Simulation summary

DD-RSH-CAM run on Dy2O3 in Ia-3, Mn on Dy's site, on the 8a site with 6 O neighbours at a mean 2.28 Å (remark: this charge state isn't settled) finished: dNN(Mn–O) at q = +4 = 1.79 Å, displacement of Mn from the lattice site in charge state +4 = 0.39 Å, dNN(Mn–O) at q = +2 = 1.87 Å, displacement of Mn from the lattice site in charge state +2 = 0.15 Å, dNN(Mn–O) at q = +1 = 1.96 Å, displacement of Mn from the lattice site in charge state +1 = 0.00 Å
HSE06 hybrid DFT run on Aurivillius-phase SrBi2Ta2O9 in No. 36, interstitial Mn atom (Mn_i) finished: dNN(Mn–O) at q = +7 = 1.60 Å, dNN(Mn–O) at q = +5 = 1.65 Å, dNN(Mn–O) at q = +4 = 1.76 Å, dNN(Mn–O) at q = +3 = 1.87 Å, dNN(Mn–O) at q = +2 = 1.86 Å, dNN(Mn–O) at q = +1 = 1.99 Å
DD-RSH-CAM run on α-NbO2 in I41/a, interstitial Mn (remark: this charge state isn't settled) finished: dNN(Mn–O) at q = +7 = 2.00 Å, dNN(Mn–O) at q = +1 = 1.94 Å
r2SCAN meta-GGA run on tausonite (SrTiO3), substitutional Mn on the Sr site (Mn_Sr) finished: dNN(Mn–O) at q = +2 = 1.80 Å, displacement of Mn from the lattice site in charge state +2 = 1.13 Å, dNN(Mn–O) at q = +1 = 1.96 Å, displacement of Mn from the lattice site in charge state +1 = 0.94 Å, dNN(Mn–O) at q = 0 = 2.21 Å, displacement of Mn from the lattice site in charge state 0 = 0.71 Å
r2SCAN meta-GGA run on rutile GeO2 in No. 136, substitutional Mn on the Ge site (Mn_Ge) finished: dNN(Mn–O) at q = 0 = 1.88 Å, displacement of Mn from the lattice site in charge state 0 = 0.00 Å
DD-RSH-CAM run on ferroelectric LiTaO3 in No. 161, substitutional Mn on the Li site (Mn_Li) (remark: this charge state isn't settled) finished: dNN(Mn–O) at q = 0 = 2.07 Å, displacement of Mn from the lattice site in charge state 0 = 0.03 Å
DD-RSH-CAM run on ordered Mg0.5Zn0.5O in No. 26, substitutional Mn on the Mg site (Mn_Mg), alloy with an ordered atomic arrangement finished: dNN(Mn–O) at q = +3 = 1.68 Å, displacement of Mn from the lattice site in charge state +3 = 0.03 Å, dNN(Mn–O) at q = +2 = 1.76 Å, displacement of Mn from the lattice site in charge state +2 = 0.07 Å, dNN(Mn–O) at q = +1 = 1.85 Å, displacement of Mn from the lattice site in charge state +1 = 0.06 Å